Calculated properties

(2,4-dimethylpentadienyl)(ethylcyclopentadienyl)ruthenium adsorbed on a full inhibitor layer of 3-hexyne (bound by hexyne → C6H9* + ½ H2; 3.2 per nm²), less one molecule per cell, on bare Ru(0001) (1.57 nm² cell) was studied in transition-state theory on r²SCAN+rVV10 (remark: not checked against measurements; with estimated vibrations), where its log10 of the rate constant of molecular desorption in s⁻¹ (150 °C) equals 12.7.
ZnO in the flat-layer P6_3/mmc-type hexagonal structure (planarity imposed), 16.7% of cation sites occupied by Cd (stress-free, one quasi-random Zn40Cd8O48 cell) was studied in r²SCAN+rVV10, where its mean Bader charge of Zn equals 1.31 e, its mean Bader charge of Cd equals 1.24 e and its mean Bader charge of O equals -1.29 e.
W on the Hf site in monoclinic hafnia in P2₁/c (charge +2, atom: O with 1 W at 1.87 Å and 2 Hf at 2.20 to 2.26 Å, 1.9 Å from the defect) was studied in PBEsol ΔSCF on r²SCAN geometries (remark: such values missed their lab check), where its core-level O 1s binding-energy shift (relative to the same site in the perfect crystal) equals 1.28 eV and its core-level O 1s binding-energy shift (relative to the mean over O's sites in the perfect crystal) equals 1.04 eV.
Within HISS, N substituting for the Ge atom at a dangling-bond site (three Ge back bonds) near the Al₂O₃/Ge(001) interface (0.3 Å into the Ge from interface 1, the upper (001) face of Ge against Al2O3) (remark: one site in one model; one charge is only metastable; the same calculation in HSE06 missed its lab check) is found to have a transition level above valence band of Ge (+1/0) of -0.06 eV and a transition level above valence band of Ge (-1/-2) of 1.03 eV.
the gas-phase dissociative ionization e⁻ + HfEtCl3 → HfCl3⁺ + C2H5 + 2 e⁻ was studied in ωB97M-V//ωB97X-D3(BJ) (remark: not checked against measurements), where its thermochemical threshold energy at 0 K equals 10.97 eV.
Zn on Ce's site in ceria (CeO2) in Fm-3m was studied in DD-RSH-CAM, where its emission width at 300 K (electron capture at charge +1) equals 0.87 eV.
Within transition-state theory on r²SCAN+rVV10, tetrakis(tert-butoxo)hafnium adsorbed on a full inhibitor layer of bis(dimethylamino)dimethylsilane (bound by SiMe2(NMe2)2 → SiC4H12N* + C2H6N*; 1.3 per nm²) on pristine W(110) (1.48 nm² cell) (remark: not checked against measurements; with estimated vibrations) is found to have a log10 of the rate constant of molecular desorption in s⁻¹ (150 °C) of 11.2.
Within DFT (r2SCAN), an O atom (bonded to 2 In and 1 Ga; 3.83 Å from the defect) at an O vacancy holding one H (charge -1; as H on metal; the missing O was bonded to 3 In; nearest metals In at 1.9 Å, In at 2.0 Å, In at 2.2 Å, Zn at 3.0 Å and In at 3.1 Å) in non-crystalline InGaZnO₄ (remark: such values missed their lab check; a learned potential made the glass; it may ionize in a larger cell; metals trap two of the electrons, and in HSE06 such forms are almost never as stable as charge +1) is found to have a quadrupole coupling C_Q of ¹⁷O of 5.63 MHz and a field-gradient asymmetry η of 0.58.
Within dielectric-dependent range-separated hybrid r²SCAN, interstitial Li inside the layer in free-standing monolayer 2H-MoTe2 (remark: the defect holds the carrier little better than the perfect sheet does; such values missed their lab check) is found to have a transition level above valence band (-1/-2) of 2.04 eV, a transition level below conduction band (-1/-2) of -0.13 eV and a transition level relative to the vacuum level (-1/-2) of -3.36 eV.
Within scalar-relativistic PBE0, a pair of neutral Fe and Ru atoms in vacuum (lowest electronic state found, classical scattering by the repulsive part of the potential, by centre-of-mass energy) (remark: not checked against measurements) is found to have a momentum-transfer cross section (at 100 eV) of 3.60 Å², a momentum-transfer cross section (at 300 eV) of 2.35 Å², a momentum-transfer cross section (at 1000 eV) of 1.36 Å² and a momentum-transfer cross section (at 3000 eV) of 0.729 Å².
Within LDA on r²SCAN+rVV10 geometries, a free-standing ZrO₂ slab (parent phase: monoclinic P21/c, orientation: (110), cation layers: 8) (with 1 × (O replaced by 2 F) on each face per 39 Å² cell) (remark: not checked against measurements) is found to have a surface energy (mean of both faces, relative to the crystal and free HF and H2O at 0 K) of 0.4 J/m², an energy relative to the bulk monoclinic (P21/c) phase and free HF and H2O at 0 K of 129.5 meV per cation, an energy change from the bare film (per O replaced by 2 F, taking up HF and giving off H2O, negative if favorable) of -2.724 eV and a magnitude of the difference between its faces' vacuum levels of 0.00 eV.
Within r²SCAN+rVV10, the reaction Cl* + H* → HCl(g) (recombinative desorption) at two neighbouring rebonded atoms at a step's foot (Ge-Cl and Ge-H) on otherwise chlorine-covered silicon (001)-(2×1) surface with SB steps in the rebonded configuration (4.73 nm² cell) (remark: a state with two lone dangling bonds may have a lower, spin-polarized form) is found to have a zero-point correction to the reaction energy (to the separated products) of -0.06 eV.
Sb on N's site in wurtzite GaN in P63mc (charge +2, spin 1, about C1 symmetry, nucleus: N with 4 Ga at 1.90 to 1.98 Å, 3.25 Å from the atom with the most spin, mean of 2 alike) was studied in PBEsol on HSE06 geometries (remark: the ground state is unsure), where its isotropic ¹⁴N hyperfine coupling a equals 4.31 MHz, its axial ¹⁴N hyperfine coupling b (A∥ = a + 2b) equals 2.33 MHz, its quadrupole coupling eQVzz/h of ¹⁴N equals 0.52 MHz and its net spin on the atom (in its Voronoi cell) equals 0.092 electrons.
Within r²SCAN-D4//ωB97X-D3(BJ), the gas-phase dissociative ionization e⁻ + Ru(allyl)I(CO)2 → Ru(allyl)I(CO) + CO⁺ + 2 e⁻ (remark: not checked against measurements) is found to have a thermochemical threshold energy at 0 K of 15.34 eV.
wurtzite Al₀.₈₃Sc₀.₁₇N:O with 12.5% anion-site substitution and 4.17% of cation sites vacant for charge compensation (stress-free, one quasi-random Al38Sc8N42O6 cell) was studied in DFT (PBEsol), where its longitudinal sound speed along c at open circuit equals 9.12 km/s.
Within r²SCAN+rVV10, the P21/c monoclinic phase of ZrO₂ with Ga dopants at 6.25% of cation sites and charge-neutralizing O vacancies at 1.56% of sites (clamped to the polar phase's (001) plane at 0% biaxial strain, in its own lowest orientation, one quasi-random Zr30Ga2O63 cell) is found to have an effective coordination number of Ga of 5.2, a mean bond length of Ga of 1.990 Å, an effective coordination number of Zr of 6.6, a mean bond length of Zr of 2.135 Å, an effective coordination number of O of 3.4 and a mean bond length of O of 2.127 Å.
the reaction Ni(iPr-amd)2* → Ni(CH3CH(CH3)NC(CH3)NC(CH3)CH3)(iPr-amd)* + H* on Al/Ni-terminated NiAl(110) (iPr-amd: N,N'-diisopropylacetamidinate) was studied in rev-vdW-DF2 (remark: this method puts whole depositions too far uphill), where its reaction energy (each species adsorbed separately) equals -0.64 eV.
Within LAK, L12 ScIr₃ in Pm-3m (remark: not checked against measurements) is found to have a product ρλ of resistivity and mean free path (constant mean free path) of 6.33 ×10⁻¹⁶ Ω m².
Within r²SCAN+rVV10, Si(110):H with one H on every top-layer Si atom, after uptake of 3.2 HF per nm² (1.25 nm² cell) (remark: a rebuilt layer, which a real surface needn't reach) is found to have a mean Bader charge before the modification (surface Si bonded to 1 H of the added atoms) of 0.45 e, a mean Bader charge after the modification (surface Si bonded to 1 H of the added atoms) of 1.16 e, a mean length of the intact back bonds to Si before the modification (surface Si bonded to 1 H of the added atoms) of 2.349 Å and a mean length of the intact back bonds to Si after the modification (surface Si bonded to 1 H of the added atoms) of 2.342 Å.
gaseous BiI3 (name: bismuth triiodide) was studied in B2GP-PLYP-D3(BJ)//ωB97X-D3(BJ) (remark: not checked against measurements), where its vertical ionization energy equals 8.94 eV, its adiabatic ionization energy (the cation is rearranged) equals 8.73 eV and its adiabatic electron affinity equals 2.50 eV.
Within r²SCAN+rVV10//rev-vdW-DF2, the reaction Rh(cod)(Cp)* + O* → Rh(cyclo[CH2CH2CHCHCH2CHCHCH])(Cp)* + OH* on Rh(111) precovered with 5.1 O per nm² (1.57 nm² cell, cod: 1,5-cyclooctadiene) (remark: the same calculation in rev-vdW-DF2 missed its lab check on clean surfaces' barriers; the slab's lower magnetic state isn't used) is found to have an activation barrier from the separately adsorbed reactants of 1.56 eV.
Within HSE06 + transition-state theory with a kT/h prefactor, regular Si-O bond near the a-La₂O₃/a-SiO₂ interface (2.7 Å into the amorphous SiO2 from interface 1, total charge 0, reaction: Si-O + a free H atom → Si• + H-O) (remark: one path at one site in one model; an end point may not be fully relaxed; may include a change elsewhere in the stack; more than one step, with one saddle converged; not checked against measurements) is found to have a log10 of the zero-point-corrected forward rate per second (at 125 °C) of 9.6 and a log10 of the zero-point-corrected forward rate per second (at 400 °C) of 11.2.
Within r²SCAN+rVV10//rev-vdW-DF2, W(CH3C(CH2)(CH3)N)((CH3)3CN) adsorbed on Si-terminated tetragonal WSi2(112) (remark: the same calculation in rev-vdW-DF2 missed its lab check) is found to have a formation energy (against W(s), CH4(g), NH3(g) and H2(g)) of 4.57 eV.
Within ωB97M-V//ωB97X-D3(BJ), gaseous ZrClBr (name: bromochlorozirconium) (remark: not a one-electron transition, so may not be a spectrum's first strong band) is found to have a vertical ionization energy of 7.41 eV.